formula & symmetry & method & calculated band gap E$_g$ [eV] \\
\hline
Na2HgCl4 & Cmmm & r²SCAN & 2.94 \\
tetragonal Hf$_4$AuGa & I422 & HSE & 0.00 \\
YAlSi & P4/nmm & N12 & 0.00 \\
tetragonal Cs$_2$IF & P4/mmm & MVS & 4.86 \\